[RPBE//r2SCAN+rVV10] clean tungsten (110) surface, reaction SiMe2(tBu)(NMe2) → SiMe2(tBu)* + NMe2* (SiMe2(tBu)(NMe2) = (tert-butyl)(dimethylamino)dimethylsilane), lateral cell area: 1.13 nm² (remark: not checked against measurements): ΔE, separated reactants → adsorbed products = 0.14 eV
[optB88-vdW//r2SCAN+rVV10] amorphous HfO2 with 6.7 OH per nm², reaction O-H* + SiMe2(C2H4CF3)(NMe2) → O-SiMe2(C2H4CF3)* + HNMe2 (SiMe2(C2H4CF3)(NMe2) = (dimethylamino)dimethyl(3,3,3-trifluoropropyl)silane), 1.19 nm² cell (remark: not checked against measurements; one patch of a glass that a learned potential made): overall energy change of reaction from isolated reactants to isolated products = -1.40 eV
[rev-vdW-DF2//r2SCAN+rVV10] Ru(0001) with O adatoms occupying 25% of the hcp hollow sites in a (2×2) array, reaction HfCl4 → HfCl3* + Cl* at a full inhibitor layer of aniline (bound by aniline → C6H6N* + ½ H2; 4.0 per nm²), lateral cell area: 1.76 nm² (remark: not checked against measurements; includes a rearrangement of the surface; other bonds change too; the inhibitors move aside, over an unknown barrier): ΔE, separated reactants → adsorbed products = -0.56 eV
[optB88-vdW//r2SCAN+rVV10] disordered RuO₂/Ru(0001) with 3.8 OH nm⁻², a stand-in for ruthenium's native oxide, reaction [C4H9S]* + MoCl5 → Cl* + [C4H9S]MoCl4 at a full inhibitor layer of butanethiol (bound by BuSH + OH* → C4H9S* + H2O; 3.8 per nm²), less one molecule per cell,, lateral cell area: 1.57 nm² (remark: not checked against measurements; its electronic state is in doubt; one patch of a glass that a learned potential made; the reference layer relaxed to a lower form): overall energy change of reaction from isolated reactants to isolated products = 0.47 eV
[r2SCAN+rVV10] amorphous MoO3 with 4.1 OH per nm² (a model of molybdenum's native oxide), reaction O-[C4H12NSi]* + HfCl4 → O-HfCl3* + [C4H12NSi]Cl at a full inhibitor layer of bis(dimethylamino)dimethylsilane (bound by SiMe2(NMe2)2 + H* → SiC4H12N* + C2H7N; 2.0 per nm²), 1.46 nm² cell (remark: not checked against measurements; one patch of a glass that a learned potential made): ΔE, separated reactants → adsorbed products = -0.64 eV, overall energy change of reaction from isolated reactants to isolated products = 0.34 eV
[rev-vdW-DF2//r2SCAN+rVV10] β-Si₃N₄(0001) with a mixed termination of Si-H at 6.0 nm⁻² and NH at 6.0 nm⁻², reaction Ru(dmbd)(CO)3 → Ru(dmbd)(CO)2* + CO (Ru(dmbd)(CO)3 = tricarbonyl(2,3-dimethylbutadiene)ruthenium), lateral cell area: 1.50 nm² (remark: not checked against measurements): ΔE, separated reactants → adsorbed products = 1.44 eV, overall energy change of reaction from isolated reactants to isolated products = 1.58 eV, byproduct desorption energy, E_des = 0.13 eV
[rev-vdW-DF2//r2SCAN+rVV10] pristine TiN(100), reaction [C2H5S]* + MoCl5 → Cl* + [C2H5S]MoCl4* at a full inhibitor layer of diethyl disulfide (bound by Et2S2 → 2 C2H5S*; 2.8 per nm²), less one molecule per cell,, lateral cell area: 1.78 nm² (remark: not checked against measurements; in the adsorbed product the ligand only bridges to the surface): ΔE, separated reactants → adsorbed products = -3.14 eV
[HSE06-D3(BJ)//r2SCAN+rVV10] hydroxylated hexagonal La2O3(0001), with 10.0 OH per nm², reaction [C4H9S]* + MoO2Cl2 → Cl* + [C4H9S]MoO2Cl at a full inhibitor layer of butanethiol (bound by BuSH + OH* → C4H9S* + H2O; 5.8 per nm²), 1.20 nm² cell (remark: not checked against measurements; in the adsorbed product the ligand only bridges to the surface; other bonds change too; the slab has a lower form; the surface has many forms, and lower ones may exist): ΔE, separated reactants → adsorbed products = 0.35 eV
[optB88-vdW//r2SCAN+rVV10] W native oxide, modeled as a-WO₃ with 4.1 OH/nm², reaction O-H* + Hf(NMe2)4 → O-Hf(NMe2)3* + HNMe2 (Hf(NMe2)4 = tetrakis(dimethylamido)hafnium) at a full inhibitor layer of 3-hexyne (bound by hexyne + H* → C6H11*; 2.7 per nm²), less one molecule per cell,, lateral cell area: 1.46 nm² (remark: not checked against measurements; one patch of a glass that a learned potential made; other bonds change too): ΔE, separated reactants → adsorbed products = -1.68 eV, overall energy change of reaction from isolated reactants to isolated products = -0.77 eV
[rev-vdW-DF2//r2SCAN+rVV10] Cl-terminated α-cristobalite SiO₂(101) (4.9 Cl/nm²), reaction RuO4 → RuO4 (which only trades O with the surface, and is left with no bond to it), lateral cell area: 1.63 nm² (remark: not checked against measurements; a product has no bond to the surface, and might desorb; other bonds change too): ΔE, separated reactants → adsorbed products = -0.25 eV
[RPBE//r2SCAN+rVV10] clean molybdenum (110) surface, reaction C4H9S* → C4H9* + S* at a full inhibitor layer of butanethiol (bound by BuSH → C4H9S* + ½ H2; 5.9 per nm²), lateral cell area: 1.54 nm² (remark: r2SCAN+rVV10 missed its lab check on layers' densities and losses; the products may lie far above their lowest places): ΔEr (products adsorbed on the surface) = 0.16 eV
[RPBE//r2SCAN+rVV10] Cu(100), with half a layer of Cl in fourfold hollows (c(2×2)), reaction HfCl4 → HfCl4 (which only trades Cl with the surface, and is left with no bond to it), 1.01 nm² cell (remark: not checked against measurements; a product has no bond to the surface, and might desorb): ΔE, separated reactants → adsorbed products = 0.34 eV
[HSE06-D3(BJ)//r2SCAN+rVV10] wurtzite ZnO(0001) surface hydroxylated with 5.6 OH/nm² at bridging sites, reaction HfCl4 → HfCl3* + Cl* at a full inhibitor layer of aniline (bound by aniline + OH* → C6H6N* + H2O; 4.9 per nm²), less one molecule per cell,, lateral cell area: 1.44 nm² (remark: not checked against measurements; a product has no bond to the surface, and might desorb; a surface atom is drawn up, over an unknown barrier; other bonds change too; the polar slab has an unscreened field): ΔE, separated reactants → adsorbed products = -1.56 eV
[ωB97M-V//r2SCAN+rVV10] a-TiO₂/O-MoO₂(acac)* with 4.1 OH nm⁻², formed via O-H* + MoO₂(acac)2 → O-MoO₂(acac)* + Hacac, reaction MoO2(acac)* + H2 → MoHO2* + Hacac, lateral cell area: 1.46 nm² (remark: not checked against measurements; one patch of a glass that a learned potential made; the precursor's own reaction is doubtful): ΔE, separated reactants → adsorbed products = 0.50 eV, overall energy change of reaction from isolated reactants to isolated products = 1.86 eV, byproduct desorption energy, E_des = 1.36 eV
[optB88-vdW//r2SCAN+rVV10] Si(100)(2×1) saturated with one OH/H pair per dimer (all OH on one side of the row), reaction Si-H* + MoCl5 → Si-Cl* + MoHCl4 at a full inhibitor layer of (dimethylamino)trimethylsilane (bound by SiMe3(NMe2) + H* → SiC3H9* + C2H7N; 3.4 per nm²), less one molecule per cell,, lateral cell area: 1.18 nm² (remark: not checked against measurements): ΔE, separated reactants → adsorbed products = -0.93 eV, overall energy change of reaction from isolated reactants to isolated products = -0.19 eV
[r2SCAN+rVV10] wz-CoO(0001) with 5.7 bridging OH nm⁻², as a model of the native oxide on cobalt, reaction Ru(tmm)(CO)3 → Ru(tmm)(CO)2* + CO (Ru(tmm)(CO)3 = tricarbonyl(trimethylenemethane)ruthenium) at a full inhibitor layer of 3-hexyne (bound by hexyne + H* → C6H11*; 2.8 per nm²), less one molecule per cell,, lateral cell area: 1.40 nm² (remark: not checked against measurements): ΔE, separated reactants → adsorbed products = 0.54 eV, overall energy change of reaction from isolated reactants to isolated products = 0.53 eV
[optB88-vdW//r2SCAN+rVV10] amorphous Al2O3 with 7.2 OH per nm², reaction MoCl5 → MoCl4* + Cl* at a full inhibitor layer of FC6H4NH2 (bound by FC6H4NH2 + OH* → C6H5NF* + H2O; 3.6 per nm²), less one molecule per cell,, 1.11 nm² cell (remark: not checked against measurements; in the adsorbed product the ligand only bridges to the surface; one patch of a glass that a learned potential made; the slab has a lower form): ΔE, separated reactants → adsorbed products = -1.36 eV